DFT results

A 2D form of HfSTe (with +2% equibiaxial strain applied in the sheet plane) was studied in PBEsol (remark: doubtful), where its ionization potential equals 4.80 eV. Within SevenNet-l3i5+D3(BJ) (machine-learned potential), ordered Mg0.75Cd0.25O (P-43m) is found to have an energy of formation of -2.25 eV per atom. Within PBE, F substituting for O (site 2 of 4) in Lu2TaNbO8 (P2) (1 in 16) (remark: doubtful) is found to have a largest spin moment on one atom of 0.327 μB. Within GLLB-SC, Zn3S2Se (Imm2) is found to have a calculated band gap of 3.02 eV. Within PET-OMat-S+D3(BJ) (machine-learned potential), a sheet of InGa7Se8 (remark: doubtful: the cell and its end members may not have kept one structure) is found to have an energy of mixing from InSe and GaSe as such sheets of 8.057 meV/atom. Within PBE, Sn2CGe (R3m) is found to have a calculated band gap of 0.00 eV. The (100) surface of BPS4 (I-4) (7.9 Å film) was studied in LDA, where its ionization potential equals 5.34 eV. Ga3PAsSb(11-20) surface (P3m1) (4.1 Å thin film) was studied in PBEsol, where its electron affinity equals 3.80 eV. Ti3Co3Si2Ge (P-6) was studied in r2SCAN+rVV10, where its density of states within about 0.4 eV of the Fermi level equals 0.632 states/eV per atom, its spin polarisation near the Fermi level equals 7.07 % and its largest spin moment on one atom equals 0.518 μB. Ti2BC(1 0 0) surface (P2_1/m) (4.4 Å thin film) was studied in r2SCAN, where its work function equals 3.19 eV. VWN2 (Pmm2) was studied in revPBE, where its density of states within about 0.4 eV of the Fermi level equals 0.443 states/eV per atom. Within PBE+D3(BJ), ordered CsAuI1.5Br1.5 (Fmm2) is found to have a hole mass (harmonic mean over directions) of 0.194 m_e. Within PBE, the (100) surface of SnSi2Ge3 (I-4m2) (8.1 Å film, hydrogen-capped) is found to have a calculated smallest direct gap of 0.958 eV. TiNbN2 (P-6m2) was studied in PW91 (remark: doubtful: it includes the strain energy of another functional's geometry), where its energy of formation equals -1.65 eV per atom. Within optB88-vdW, a vanadium-for-tungsten substitution in Mo2WS5Se (P3m1) (substituted fraction x = 1/4) (remark: doubtful: it includes the strain energy of another functional's geometry) is found to have a substitution energy of -0.26 eV. CoAl6 (C2/m) was studied in MEAM (force field), where its volume equals 15.0 Å³ per atom. Within r2SCAN, a tin-for-arsenic substitution (next to 1 Al and 3 Ga) in Ga2AlAs3 (Imm2) (1-in-15 doping, with +0.75% equibiaxial strain parallel to (001)) (remark: doubtful: it includes the strain energy of another functional's geometry) is found to have a substitution energy of 2.11 eV. The (110) surface of Co2PtAl (Pmmm) (8.5 Å film) was studied in PBEsol, where its density of states within about 0.2 eV of the Fermi level equals 1.305 states/eV per atom, its spin polarisation near the Fermi level equals -65.30 % and its largest spin moment on one atom equals 1.464 μB. Within PBE, Hf substituting for Sc in ScAg2 (I4/mmm) (11.1% Hf) is found to have a density of states within about 0.4 eV of the Fermi level of 0.431 states/eV per atom. AuCuSn2 (P-3m1) was studied in MACE-MPA-0 (machine-learned potential), where its volume equals 21.5 Å³ per atom. Within r2SCAN, InGaAlAs3 (Pm) is found to have an energy of formation of -0.47 eV per atom. Within r2SCAN, ordered SnSi1.5Ge0.5C2(11-20) surface (R3m) (5.1 Å thin film) is found to have a density of states within about 0.2 eV of the Fermi level of 0.280 states/eV per atom. The (10-10) surface of AuScO2 (P63/mmc) (13.9 Å film) was studied in LDA, where its electron affinity equals 3.59 eV. Within PBE, a neutral lithium-site vacancy (4-fold site) in LiH2N (C2) (32-atom supercell) is found to have a calculated widest gap near the Fermi level of 3.081 eV and a calculated gap between filled and empty levels of 0.000 eV.